DFT results

La3PdAl3Si2 [P-62m] | HSE03 | DOS near E$_{F}$ (about ±0.2 eV) 0.437 states/eV per atom
Si$_{5}$C [P$\bar{6}$m2, #187] | GFN1-xTB (tight binding) (remark: without LO-TO splitting) | highest-frequency Γ mode without LO–TO splitting 649 cm-1
MgY$_{3}$N [Pm$\bar{3}$m, #221] | HSE06 | cell volume per atom 23.2 Å^3/atom
ordered FeSi$_{0.5}$Ge$_{0.5}$ [P4/mmm, #123] | HSE06 | cell volume per atom 10.7 Å^3/atom